crystal & space group & system & measured & method & remark & result \\
\hline
cubic perovskite SrSiO$_{3}$ & - & Er dopant on a Sr site (ErSr), 12.5% Er doping & - & r2SCAN & doubtful & total magnetic moment per cell 2.518 Bohr magnetons; highest spin moment of any atom 2.509 Bohr magnetons \\
Zn5SeTe4 & Cm & (010) surface, 4.2 Å film & - & HSE06 & - & valence band maximum below the vacuum level 5.99 eV \\
Li2CrCl4 & C2/c & - & - & ωB97X & not the ground state & calculated ε(lowest unoccupied) − ε(highest occupied) 8.801 eV; highest spin moment of any atom 3.689 Bohr magnetons \\
RuCoNi2 & P-6m2 & (11-20) surface, 5.1 Å film & - & HISS & - & calculated bandgap energy 0.00 eV \\
AuScY$_{2}$ & Imm2 & (010) face, 12.7-Å-thick slab & - & LDA (VWN) & doubtful: it includes the strain energy of another functional's geometry & specific surface energy 1.14 J/m2 \\
GaAuS$_{2}$ & R-3m & - & - & r2SCAN & - & formation energy -0.52 eV/atom \\
Bi$_{2}$Sb$_{4}$SeTe$_{8}$ & C2/m & - & - & SG4 & doubtful: the gap is so narrow that the bands may be crossed or inverted & calculated min. direct gap 0.076 eV \\
pyrite-type MgO$_{2}$ & - & Co dopant on a Mg site (CoMg), 1 of 16 replaced & - & HLE17 & - & total magnetic moment per cell 3.02 Bohr magnetons; highest spin moment of any atom 2.609 Bohr magnetons \\
CrZrB & P4/nmm & neutral Cr monovacancy (VCr), 24-atom simulation cell, with respect to the elemental phases & - & LAK & doubtful: it includes the strain energy of another functional's geometry & formation enthalpy 2.43 eV \\
MgSO4 & I41/amd & (110) surface, 9.3 Å film & - & r2SCAN+rVV10 & - & valence band maximum below the vacuum level 8.28 eV \\
hexagonal VB$_{2}$ & - & W dopant on a vanadium site (W$_{V}$), 1 of 8 replaced & - & r2SCAN+SOC & - & DOS within ~0.4 eV of E$_{F}$ 0.371 states/eV per atom \\
α-PbO2 & Pbcn & Nb substituting for Pb, 12.5% Nb & undoped PbO2 (β, P42/mnm): optical gap = 1.7 eV & HSE06 & - & calculated maximum gap around the Fermi energy 0.734 eV; calculated ε(lowest unoccupied) − ε(highest occupied) 0.000 eV \\
corundum-type In$_{2}$O$_{3}$ & R-3c & Au dopant on an In site (AuIn), 25% Au doping & undoped In2O3 (corundum type, R-3c): band gap = 3.0 eV (approximate) & HSE06 & - & calculated maximum gap around the Fermi energy 1.522 eV; calculated ε(lowest unoccupied) − ε(highest occupied) 1.522 eV; total magnetic moment per cell 2 Bohr magnetons; highest spin moment of any atom 0.944 Bohr magnetons \\
Fe$_{3}$Ti$_{2}$Zr & P4/mmm & (110) face, 8.4-Å-thick slab & - & EAM (force field) & - & specific surface energy 2.01 J/m2 \\
In$_{2}$Co$_{3}$O$_{8}$ & C2/m & (110) face, 4.9-Å-thick slab & - & HISS & doubtful: this k-mesh is coarse for a metal & valence band maximum below the vacuum level 7.80 eV \\
MnLaSbO$_{6}$ & P312 & - & - & HSE06 & - & net magnetization 0.33 μB/atom \\